Calculated properties

Calculations on Y2NiMg (P4/mmm) with DFT-LDA (remark: doubtful) yield a mean Fermi velocity of 3.778 10⁵ m/s.

Calculations on tetragonal Ga3IrLa (I4mm) with DFT (PBEsol) yield a volume of 19.4 Å³ per atom.

Calculations on tetragonal Zn2CuNb (P4/mmm) with DFT-LDA yield a computed band gap of 0.00 eV.

With TM, we obtain for thortveitite-type Co2As2O7 a largest spin moment on one atom of 2.687 μB.

Calculations on monoclinic ordered CaTe0.6S0.2Se0.2 (Cm) with DFT (r2SCAN) yield a formation energy of -2.08 eV per atom.

Calculations on cubic Ni3Si (Pm-3m) (-1% strain applied along the [110] axis) with HSE03 (remark: without LO-TO splitting) yield a highest zone-center phonon of 339 cm⁻¹.

With TPSS, we obtain for hexagonal Mo3Ti3Ge2Si (P-62m) a density of states within about 0.4 eV of the Fermi level of 0.770 states/eV per atom.

Calculations on tetragonal TiTa2 (I4/mmm) with DFT (PBEsol) yield a density of states within about 0.2 eV of the Fermi level of 1.841 states/eV per atom, a mean Fermi velocity of 3.296 10⁵ m/s, a shear modulus (Hill average) of 41.77 GPa, a Young's modulus (Hill average) of 115.7 GPa, an elastic constant C11 of 211.8 GPa and an elastic constant C12 of 136.8 GPa.